Simulation summary

Crystal, Space group, System, Method, Remark, Result
interstitial H near the interface of amorphous HfO2 on amorphous In2O3, -, "3.2 Å into the amorphous In2O3 from interface 1, bonded to 1 O at charge +1, bonded to 1 In at charge -1, Fermi level at the VBM of amorphous In2O3, against H2 molecules", HISS, one site in one model; not converged with the cell's size; not checked against measurements, formation energy (charge -1) 4.20 eV
otherwise clean (110)-oriented InAs surface, -, "reaction C2H5* → C2H5(g) (desorption of a radical) at a surface In atom, with a bare neighbouring As atom, 1.57 nm² surface cell", rev-vdW-DF2//r2SCAN+rVV10, not checked against measurements, desorption energy 0.93 eV
Ir(111)-(2×2) with 0.25 ML of O in fcc sites, -, "Si atom (bonded to C and 3 Cl) of intact adsorbed SiMeCl3, at a coverage of 0.98/nm²", PBEsol ΔSCF on r2SCAN+rVV10 geometries, "not checked against measurements; at best metastable, as a reacted form is lower", "core-level Si 2p3/2 binding-energy shift (relative to Si bonded to C and 3 Cl in gaseous SiMeCl3, after adding the adsorbate-free surface's work function) -0.95 eV"
HfZrO4, Pc, "Y on Zr's site next to interstitial H, polar orthorhombic phase, Hf and Zr in alternate (001) planes, charge -1, spin 1/2, about C1 symmetry, nucleus: Zr with 7 O at 2.11 to 2.28 Å and 1 H at 2.50 Å, with the most spin", HSE06, "hardly checked against measurements for such a metal; this charge is never the stable one; the orbital term is left out, and may be large; the isotropic part lacks core polarization", axial ⁹¹Zr hyperfine coupling b (A∥ = a + 2b) -18.5 MHz